Simulation summary

We ran r²SCAN on hexagonal GaSc6Te2 [P-62m, No. 189] and found that its density of states within about 0.4 eV of the Fermi level is 0.956 states/eV per atom.

We ran PBE on As substituting for Si (site 2 of 2) in TaTi3Si4 [Pmmm] (12.5% As) and found that its density of states within about 0.4 eV of the Fermi level is 0.577 states/eV per atom.

When N substituting for O (site 2 of 4) in CdSn5O6 [Pmm2] (16.7% N) is calculated with RPBE+D3 (remark: doubtful: the average over energy may be far from the value at the Fermi level itself, and can even change the other way), the density of states within about 0.4 eV of the Fermi level is 0.155 states/eV per atom.

We ran LDA on Ge and found that its density of states within about 0.4 eV of the Fermi level is 0.031 states/eV per atom and its highest zone-centre vibration of the computed cell is 292.8 cm⁻¹.

We ran PBE on monoclinic SnSi5Ge5C [Pm, No. 6] and found that its density of states within about 0.4 eV of the Fermi level is 0.120 states/eV per atom.

When an O dopant on a N site (next to 3 Mo and 3 W) in hexagonal Mo3WN4 [P-6m2, No. 187] (substitution level 1/16) is calculated with PBEsol, the density of states within about 0.4 eV of the Fermi level is 0.423 states/eV per atom.

When a Si dopant on a C site (site 1 of 2) in orthorhombic Ta2HfC3 [Immm, No. 71] (-1.5% (001) biaxial strain ({110} of the parent cubic lattice), 1 out of 15 replaced) is calculated with PBEsol, the density of states within about 0.4 eV of the Fermi level is 0.273 states/eV per atom.

We ran WC on tetragonal In2AsBr3 [P4/mmm, No. 123] and found that its density of states within about 0.4 eV of the Fermi level is 0.489 states/eV per atom.

When a Li dopant on a Cu site in tetragonal CuS [P4_2/mmc, No. 131] (substitution level 1/16) is calculated with LDA, the density of states within about 0.4 eV of the Fermi level is 0.351 states/eV per atom.

When HfZr7C5N3 [Cm] is calculated with r²SCAN, the density of states within about 0.4 eV of the Fermi level is 0.213 states/eV per atom and the energy of mixing from HfZr7N8 and HfZr7C8 in the C2/m structure is -57.57 meV/atom.

We ran PBEsol on tetragonal Si3CGe2 [I-4m2, No. 119] and found that its density of states within about 0.4 eV of the Fermi level is 0.076 states/eV per atom.

When a neutral Si self-interstitial in trigonal Si3CSn2 [P3m1, No. 156] (24 atoms per supercell) is calculated with PBEsol, the density of states within about 0.4 eV of the Fermi level is 0.257 states/eV per atom.